Simulation summary

LAK on r2SCAN geometries run on amorphous In-Ga mixed oxide with a molar In-to-Ga ratio of 1:1, O atom (bonded to 2 Ga at 1.77 to 1.79 Å), defect-free quenched configuration #8 (remark: such values missed their lab check; a learned potential made the glass) finished: ¹⁷O NMR quadrupolar coupling parameter C_Q = -5.15 MHz
r2SCAN with semicore states run on amorphous Ga-Zn mixed oxide with a molar Ga-to-Zn ratio of 2:1, O atom (bonded to 2 Ga and 1 Zn at 1.82 to 1.99 Å) (the lower in coupling of 2 such), defect-free quenched configuration #6 (remark: such values missed their lab check; a learned potential made the glass; the sign means little, as η is near 1) finished: ¹⁷O NMR quadrupolar coupling parameter C_Q = 5.31 MHz
HSE06 on r2SCAN geometries run on amorphous Ga-Zn mixed oxide with a molar Ga-to-Zn ratio of 5:1, O atom (bonded to 3 Ga; 3.66 Å from the defect) at interstitial H (charge -1; as a hydroxyl; nearest metals Ga at 2.3 Å, Ga at 2.6 Å, Ga at 2.7 Å, Zn at 3.0 Å and Ga at 3.2 Å) (remark: such values missed their lab check; a learned potential made the glass; metals trap two of the electrons; includes a lasting rearrangement of the glass) finished: ¹⁷O NMR quadrupolar coupling parameter C_Q = 5.36 MHz
LAK on r2SCAN geometries run on amorphous In2O3 (a-In2O3), O atom (bonded to 4 In; 2.83 Å from the defect) at an O vacancy (charge 0; the missing O was bonded to 4 In; nearest metals In at 2.0 Å, In at 2.1 Å, In at 2.3 Å, In at 2.8 Å and In at 3.4 Å) (remark: such values missed their lab check; a learned potential made the glass; the structure isn't a minimum in HSE06; it may ionize in a larger cell) finished: ¹⁷O NMR quadrupolar coupling parameter C_Q = 2.92 MHz
LAK on r2SCAN geometries run on amorphous In-Ga-Zn oxide (In:Ga:Zn = 2:3:1), O atom (bonded to 2 Ga and 2 Zn; 3.75 Å from the defect) at interstitial H (charge +1; as a hydroxyl; nearest metals Zn at 2.3 Å, Ga at 2.6 Å, In at 2.6 Å, In at 2.7 Å and Ga at 2.9 Å) (remark: such values missed their lab check; a learned potential made the glass) finished: ¹⁷O NMR quadrupolar coupling parameter C_Q = -2.65 MHz
LAK on r2SCAN geometries run on amorphous Ga-Zn oxide (Ga:Zn = 1:1), O atom (bonded to 2 Ga and 2 Zn; to 3 Ga and 1 Zn without the defect; 1.51 Å from the defect) at an O vacancy holding one H (charge +1; as H on metal; the missing O was bonded to 1 Ga and 3 Zn; nearest metals Zn at 2.0 Å, Zn at 2.0 Å, Ga at 2.1 Å, Zn at 2.1 Å and Ga at 3.2 Å) (remark: such values missed their lab check; a learned potential made the glass) finished: ¹⁷O NMR quadrupolar coupling parameter C_Q = -3.73 MHz
HSE06 on r2SCAN geometries run on amorphous In-Zn mixed oxide with a molar In-to-Zn ratio of 2:1, O atom (bonded to 2 In and 2 Zn; 3.35 Å from the defect) at an O vacancy (charge 0; the missing O was bonded to 4 In; nearest metals In at 2.0 Å, In at 2.0 Å, In at 2.5 Å, In at 2.6 Å and In at 3.3 Å) (remark: such values missed their lab check; a learned potential made the glass; it may ionize in a larger cell; includes a lasting rearrangement of the glass) finished: ¹⁷O NMR quadrupolar coupling parameter C_Q = 2.44 MHz
LAK on r2SCAN geometries run on amorphous In-Zn mixed oxide with a molar In-to-Zn ratio of 5:1, O atom (bonded to 4 In; 3.07 Å from the defect) at an O vacancy holding one H (charge -1; as H on metal; the missing O was bonded to 4 In; nearest metals In at 1.7 Å, In at 2.4 Å, In at 2.4 Å, In at 2.8 Å and Zn at 3.4 Å) (remark: such values missed their lab check; a learned potential made the glass; metals trap two of the electrons, and in HSE06 such forms are almost never as stable as charge +1) finished: ¹⁷O NMR quadrupolar coupling parameter C_Q = 2.78 MHz
r2SCAN with semicore states run on amorphous In-Ga mixed oxide with a molar In-to-Ga ratio of 1:5, O atom (bonded to 1 In and 2 Ga at 1.81 to 2.12 Å), defect-free quenched configuration #7 (remark: such values missed their lab check; a learned potential made the glass) finished: ¹⁷O NMR quadrupolar coupling parameter C_Q = 5.08 MHz
LAK on r2SCAN geometries run on a-InGaZnO (In:Ga:Zn = 3:2:1), O atom (bonded to 2 In and 1 Ga at 1.82 to 2.14 Å), defect-free quenched configuration #3 (remark: such values missed their lab check; a learned potential made the glass) finished: ¹⁷O NMR quadrupolar coupling parameter C_Q = -4.03 MHz
LAK on r2SCAN geometries run on a-InGaZnO (In:Ga:Zn = 1:1:4), O atom (bonded to 1 Ga and 3 Zn at 1.89 to 2.17 Å), defect-free quenched configuration #5 (remark: such values missed their lab check; a learned potential made the glass) finished: ¹⁷O NMR quadrupolar coupling parameter C_Q = 2.48 MHz
LAK on r2SCAN geometries run on a-InGaZnO4 (low density, 5.53 g/cc), O atom (of a hydroxyl; neighbours Ga at 1.90 Å (which has 5 O), Zn at 2.10 Å (4 O), Zn at 2.13 Å (4 O); H at 0.993 Å; 0.99 Å from the defect) at interstitial H (charge +1; as a hydroxyl; nearest metals Ga at 2.3 Å, Zn at 2.4 Å, Zn at 2.5 Å, Zn at 2.5 Å and Ga at 2.9 Å) (remark: such values missed their lab check; a learned potential made the glass) finished: ¹⁷O NMR quadrupolar coupling parameter C_Q = -5.51 MHz, EFG asymmetry parameter η = 0.67